Calculated properties

| Formula | System | Method | Remark | Recoil energy threshold [eV] | Ratio of the threshold recoil energy T_th to the fixed-atom removal energy E_rem |
|---|---|---|---|---|---|
| H/Si(111) (initially one H atop each surface Si) with 2.6 × 10¹⁴ cm⁻² of added HF | recoil ejection of H from the surface, H bonded to 1 surface Si atom and 1.44 Å lower than the highest atom, initial velocity along the outward normal, 1.15 nm² supercell, T = 0 K | r2SCAN molecular dynamics | this method missed its lab check on differences between elements' cohesive energies | 3.78 | 1.04 |